With r²SCAN+rVV10, we obtain for a ZnAl2S4 (100)/Bi12GeO20 (100) stack a work of interfacial separation of 1.14 J/m^2 and an interface dipole potential of 1.43 eV.
With r²SCAN+rVV10, we obtain for a BaCO3 (101)/SrBi2Ta2O9 (100) stack a work of interfacial separation of 0.60 J/m^2 and an interface dipole potential of 0.75 eV.
With r²SCAN+rVV10, we obtain for a TbTe (100)/SiO2 (001) [P41212] stack (remark: this method failed a lab check: work of separation) a work of interfacial separation of 0.82 J/m^2.
Calculations on Fm-3m CaF2(111) on I-42d SiO2(110) with r²SCAN+rVV10 yield a work of interfacial separation of 0.66 J/m^2 and an interface dipole potential of -0.85 eV.
Calculations on a PbSe (110)/cubic C (110) stack with r²SCAN+rVV10 yield a work of interfacial separation of 1.25 J/m^2 and an interface dipole potential of -0.68 eV.
With r²SCAN+rVV10, we obtain for Sn (100)/Mo2C (101) a work of separation (WoS) of 2.25 J/m^2, an interfacial work of adhesion (bounded above by 2γ of the metal) of 1.19 J/m^2 and a Young–Dupré contact angle of 0 deg.
With r²SCAN+rVV10, we obtain for a cubic HfO2 (111)/SiC2N4 (111) stack a work of interfacial separation of 0.80 J/m^2.
With r²SCAN+rVV10, we obtain for Pt (001)/LiTaO3 (11−20) (remark: this method failed a lab check: a work of adhesion's change between two substrates) a work of separation (WoS) of 1.12 J/m^2, an interfacial work of adhesion (bounded above by 2γ of the metal) of 1.12 J/m^2 and a Young–Dupré contact angle of 123 deg.
With r²SCAN+rVV10, we obtain for P-4m2 InGaAs2(100) [zincblende (110)] on I-43d Sc4C3(110) a work of interfacial separation of 2.01 J/m^2.
Calculations on a CaTa4O11 (10-12)/ScAlN2 (010) [wurtzite (10-10)] stack with r²SCAN+rVV10 yield a work of interfacial separation of 2.27 J/m^2.
With r²SCAN+rVV10, we obtain for a Co2Al9 (101)/Bi2Se3 (0001) stack (remark: this method failed a lab check: work of separation) a work of interfacial separation of 0.92 J/m^2.
Calculations on a TaN (10-10) [P-62m]/InSb (110) stack with r²SCAN+rVV10 (remark: this method failed a lab check: work of separation) yield a work of interfacial separation of 1.72 J/m^2.
Calculations on an InGaSb2 (001) [zincblende (100)]/GaSb (100) stack, fit 2 with r²SCAN+rVV10 yield a work of separation (WoS) of 1.71 J/m^2.
Calculations on Pm-3m ZrIr3(100) on Fd-3m La2Sn2O7(100) with r²SCAN+rVV10 (remark: this method failed a lab check: work of separation) yield a work of interfacial separation of 2.32 J/m^2.
With r²SCAN+rVV10, we obtain for P63/mmc AuSn(10-11) on Ccce AuSn4(010) (remark: the work of separation and contact potential missed their lab checks) a work of interfacial separation of 1.16 J/m^2 and a contact potential difference Φ(film) − Φ(substrate) of -0.01 eV.
Calculations on I-42d SiO2(100) on Im-3 IrAs3(110) with r²SCAN+rVV10 yield a work of interfacial separation of 0.92 J/m^2 and an interface dipole potential of 0.61 eV.
Calculations on a NbP (001)/AuSn (10-11) stack with r²SCAN+rVV10 (remark: the work of separation and contact potential missed their lab checks) yield a work of interfacial separation of 1.66 J/m^2.
Calculations on a CaNb2O4 (010)/trigonal GeO2 (10-10) stack with r²SCAN+rVV10 yield a work of interfacial separation of 1.59 J/m^2, a shortest distance across the interface of 1.84 angstrom and an interface dipole potential of -2.57 eV.
Calculations on a NbP (001)/Pd2Ge (10-11) stack with r²SCAN+rVV10 (remark: the work of separation and contact potential missed their lab checks) yield a work of interfacial separation of 2.23 J/m^2 and a contact potential difference Φ(film) − Φ(substrate) of 0.02 eV.
Calculations on Pm-3m LaCd(100) on P-43m Cu3TaS4(100) with r²SCAN+rVV10 (remark: this method failed a lab check: work of separation) yield a work of interfacial separation of 1.90 J/m^2.
With r²SCAN+rVV10, we obtain for a MgGeP2 (101)/AgAlS2 (101) stack, fit 2 a work of separation (WoS) of 1.06 J/m^2 and an interface dipole energy of -0.89 eV.
With r²SCAN+rVV10, we obtain for a ZnSb (010)/BiS2 (10-1) stack a work of interfacial separation of 0.66 J/m^2 and an interface dipole potential of -0.79 eV.
With r²SCAN+rVV10, we obtain for Rh (001)/rutile-structured TiO2 (110) (remark: this method failed a lab check: a work of adhesion's change between two substrates) a work of separation (WoS) of 1.22 J/m^2, an interfacial work of adhesion (bounded above by 2γ of the metal) of 1.22 J/m^2 and a Young–Dupré contact angle of 127 deg.
Calculations on a BiAlO3 (11-20)/AlP (110) stack with r²SCAN+rVV10 yield a work of interfacial separation of 2.09 J/m^2.